First-principles data

* NbP [P63/mmc]: RPA on RPBE's orbitals, for r2SCAN's lowest face surface energy by the RPA 2.00 J/m²
* monoclinic CsCa8Ga9Ta2Si6TeO42 [C2]: GGA-PBEsol density 4.62 g/cm³, energy above competing phases 24 meV/atom
* triclinic Zn4InAsSe4 [P1]: r2SCAN+rVV10 volume 23.6 Å³/atom
* alpha-Se4N4: r2SCAN+rVV10 bulk modulus 15 GPa
* orthorhombic K2AgBi [Cmcm]: r2SCAN+rVV10 density 4.72 g/cm³, energy above competing phases -17 meV/atom, cohesive energy 2.29 eV/atom
* MnPO4 [C2/c]: r2SCAN+U shear modulus 63 GPa, Young's modulus 153 GPa
* monoclinic Ca3CdO4 [C2/m]: r²SCAN energy of formation -2.74 eV/atom
* cubic Sc2W3O12 [Ia-3d]: r²SCAN shear modulus 25 GPa, Young's modulus 63 GPa
* cubic Ta2Nb2WRe3 [Pn-3m], (111) facet: r²SCAN surface energy 3.53 J/m2
* rhombohedral Er3O3SeCl [R-3m]: r2SCAN+rVV10 density 7.97 g/cm³, energy above competing phases 1 meV/atom
* Ba3Ca4H12Br2 [P-6], Na on Ca's site: r2SCAN, against HSE06's band edges defect's donor level, below the conduction-band bottom 1.96 eV, defect's acceptor level, above the valence-band top 2.13 eV, defect's deepest level, from the nearer band edge 1.96 eV
* tetragonal Ta2Nb3Ni17TlSb2 [P4/mmm]: r²SCAN volume 14.1 Å³/atom
* NaCl-type MnTe: r2SCAN+rVV10 electrons' distance to the next band at their edge 0.52 eV, holes' least distance to the next band, among the states near their edge 0.00 eV, hole mass in the lightest direction 0.28 mₑ, hole mass in the heaviest direction 0.28 mₑ, distance from the holes' edge to the other spin's 0.00 eV, holes' distance to the next band at their edge 0.00 eV; vs experiment: MnTe (hexagonal, P63/mmc): hole mass = 0.35 m_e (single crystal, 2.5e+17 carriers per cm³, 100 K, p-type, from thermopower and resistivity)
* RePt [P-6m2]: r²SCAN energy of formation -0.01 eV/atom
* triclinic Na5Li(C2O4)3 [P-1]: derived from HSE06, and from the study of self-trapping (r2SCAN+rVV10, with the carrier's self-interaction removed), with any spin-orbit correction calculated band gap, with any spin-orbit shift, less the depth of the self-trapped hole's level 1.61 eV
* trigonal HgHfSe2 [P-3m1]: r2SCAN+rVV10 net moment 0.00 μB/atom
* tetragonal CsAcO2 [P4/nmm], (101) facet: r2SCAN+rVV10 surface energy 0.48 J/m2
* monoclinic B2TeF6 [C2]: r2SCAN+rVV10 density 3.15 g/cm³, cohesive energy 4.94 eV/atom
* trigonal FeCo2C [P-3m1]: r²SCAN volume 9.9 Å³/atom
* Si2(CN2)3 [R-3c]: HSE net moment 0.00 μB/atom
* cubic Ca3GaO [Pm-3m], (110) facet: r²SCAN surface energy 1.05 J/m2
* K2Zn3Bi3 [P63/mcm], face: (0 0 1): r2SCAN+rVV10, with faces that a learned potential relaxed and DFT didn't formation energy of a 5 nm particle, from slabs that a learned potential relaxed and DFT didn't -0.020 eV per atom
* orthorhombic Tl3VO4 [Imm2]: r²SCAN volume 19.7 Å³/atom
* tetragonal Rh2Pd2HgGa3 [P4/mmm]: r²SCAN net moment 0.00 μB/atom
* monoclinic FeSb8(BF4)7F36 [Pm]: r2SCAN+rVV10 (remark: the magnetic order is undecided) largest atomic moment 3.00 μB, magnetisation 0.03 T, lead of parallel spins over the best other order 0.0 meV per magnetic atom
* orthorhombic CuZnVO4 [Imma]: r2SCAN+U (remark: the magnetic order is undecided) net moment 0.00 μB/atom
* orthorhombic Mg2SeS [Pnma], (100) facet: r²SCAN ionization energy 6.36 eV
* orthorhombic Ba2PdH4 [Pnma]: r2SCAN+rVV10 volume 16.6 Å³/atom
* AgGa4As3Se2 [I-4m2]: r2SCAN+rVV10 calculated band gap 0.53 eV
* monoclinic Cu2HgGeTe2Se2 [C2]: r2SCAN+rVV10 density 6.63 g/cm³, energy above competing phases 21 meV/atom, cohesive energy 3.12 eV/atom
* tetragonal Cu3SbTe [P4/nmm], (001) facet: r²SCAN work function 4.80 eV
* triclinic Ca6(BrO)2(O2)5 [P-1]: r2SCAN+rVV10 volume 14.3 Å³/atom